non-polar orthorhombic (Pbcn) HfO2 with Se on 6.25% of the anion sites, no applied stress or strain, modeled with a Hf32O60Se4 cell
functional: DFT (LDA)
remark: not checked against measurements
min(a_pc, b_pc, c_pc): 5.016 Å
median of the three pseudocubic lattice parameters: 5.178 Å
long-axis lattice parameter of the pseudocubic cell: 5.624 Å

monoclinic HfO2, space group P21/c, doped with barium (3.12% of cation sites) and containing 1.56% compensating oxygen vacancies, on a (001) polar-phase template at 0% epitaxial strain, in its own energetically favored orientation, one Hf31BaO63 quasirandom configuration
functional: DFT (LDA)
remark: not checked against measurements
min(a_pc, b_pc, c_pc): 4.979 Å
median of the three pseudocubic lattice parameters: 5.202 Å
long-axis lattice parameter of the pseudocubic cell: 5.215 Å

antipolar orthorhombic (Pbca) Hf0.5Zr0.5O2 with Ti on 6.25% of the cation sites, clamped to the polar phase's (001) plane at -2% biaxial strain, in its own lowest orientation, one quasi-random Hf15Zr15Ti2O64 cell
functional: DFT (r2SCAN)
remark: not checked against measurements
min(a_pc, b_pc, c_pc): 4.930 Å
median of the three pseudocubic lattice parameters: 5.160 Å
long-axis lattice parameter of the pseudocubic cell: 5.234 Å

tetragonal Hf0.5Zr0.5O2:Y,Nb (P42/nmc, 12.5% Y and 12.5% Nb relative to all cations), 0 GPa, Hf12Zr12Y4Nb4O64 quasirandom supercell, single configuration
functional: DFT (LDA)
remark: not checked against measurements
min(a_pc, b_pc, c_pc): 5.046 Å
median of the three pseudocubic lattice parameters: 5.061 Å
long-axis lattice parameter of the pseudocubic cell: 5.111 Å

monoclinic (P21/c) Hf0.5Zr0.5O2, clamped to the polar phase's (101) plane at +2% biaxial strain, in its own lowest orientation, one quasi-random Hf16Zr16O64 cell
functional: DFT (LDA)
remark: not checked against measurements
min(a_pc, b_pc, c_pc): 4.971 Å
median of the three pseudocubic lattice parameters: 5.046 Å
long-axis lattice parameter of the pseudocubic cell: 5.097 Å

O-deficient t-Hf0.75Zr0.25O2 (P42/nmc) with 6.25% of O sites vacant and uncompensated, 0 GPa, Hf24Zr8O60 quasirandom supercell, single configuration
functional: DFT (PBEsol)
remark: not checked against measurements; the tetragonal cell is distorted, and is tetragonal only on average
min(a_pc, b_pc, c_pc): 5.054 Å
median of the three pseudocubic lattice parameters: 5.054 Å
long-axis lattice parameter of the pseudocubic cell: 5.144 Å

ZrO2 in the tetragonal P42/nmc structure with Ba replacing 3.12% of the cations, charge-balanced by vacancies on 1.56% of the O sites, on a (001) polar-phase template at 0% epitaxial strain, in its own energetically favored orientation, one Zr31BaO63 quasirandom configuration
functional: DFT (PBEsol)
remark: not checked against measurements; the tetragonal cell is distorted, and is tetragonal only on average; the atoms moved further after the cell was relaxed, which leaves some stress
min(a_pc, b_pc, c_pc): 5.052 Å
median of the three pseudocubic lattice parameters: 5.097 Å
long-axis lattice parameter of the pseudocubic cell: 5.276 Å

tetragonal (P42/nmc) ZrO2 with Ti on 6.25% of the cation sites, clamped to the polar phase's (111) plane at -1% biaxial strain, in its own lowest orientation, one quasi-random Zr30Ti2O64 cell
functional: DFT (r2SCAN)
remark: not checked against measurements
min(a_pc, b_pc, c_pc): 5.079 Å
median of the three pseudocubic lattice parameters: 5.082 Å
long-axis lattice parameter of the pseudocubic cell: 5.252 Å

gadolinium-doped ZrO2 in the polar Pca2_1 phase, Gd on 6.25% of cation sites with compensating V_O on 1.56% of O sites, on a (111) polar-phase template at +1% epitaxial strain, in its own energetically favored orientation, one Zr30Gd2O63 quasirandom configuration
functional: DFT (PBEsol)
remark: not checked against measurements
min(a_pc, b_pc, c_pc): 5.095 Å
median of the three pseudocubic lattice parameters: 5.137 Å
long-axis lattice parameter of the pseudocubic cell: 5.281 Å

Hf0.5Zr0.5O2 in the tetragonal P42/nmc structure with Gd replacing 6.25% of the cations, charge-balanced by vacancies on 1.56% of the O sites, on a (111) polar-phase template at -2% epitaxial strain, in its own energetically favored orientation, one Hf15Zr15Gd2O63 quasirandom configuration
functional: DFT (LDA)
remark: not checked against measurements; the tetragonal cell is distorted, and is tetragonal only on average
min(a_pc, b_pc, c_pc): 5.039 Å
median of the three pseudocubic lattice parameters: 5.064 Å
long-axis lattice parameter of the pseudocubic cell: 5.128 Å

P21/c HfO2 with 25% of the cations replaced by Sn, 0 GPa, Hf24Sn8O64 quasirandom supercell, single configuration
functional: r2SCAN+rVV10
remark: not checked against measurements
min(a_pc, b_pc, c_pc): 5.100 Å
median of the three pseudocubic lattice parameters: 5.115 Å
long-axis lattice parameter of the pseudocubic cell: 5.357 Å

monoclinic (P21/c) ZrO2 with Y on 12.5% of the cation sites and compensating vacancies on 3.12% of the O sites, with the dopants filling adjacent cation planes in turn, normal to the polar phase's a axis, no applied stress or strain, modeled with a Zr28Y4O62 cell
functional: DFT (PBEsol)
min(a_pc, b_pc, c_pc): 5.178 Å
median of the three pseudocubic lattice parameters: 5.216 Å
long-axis lattice parameter of the pseudocubic cell: 5.333 Å